formula  case  functional  remark  quadrupole coupling C_Q of ¹⁷O [MHz]
amorphous InGaZnO4  O atom (bonded to 1 In, 1 Ga and 2 Zn; 3.68 Å from the defect) at an O vacancy holding one H (charge +1; as H on metal; the missing O was bonded to 2 In and 1 Zn; nearest metals In at 2.1 Å, In at 2.1 Å, Zn at 2.3 Å, Ga at 2.9 Å and Zn at 3.1 Å)  LAK on r2SCAN geometries  such values missed their lab check; a learned potential made the glass; the structure isn't a minimum in HSE06  -3.03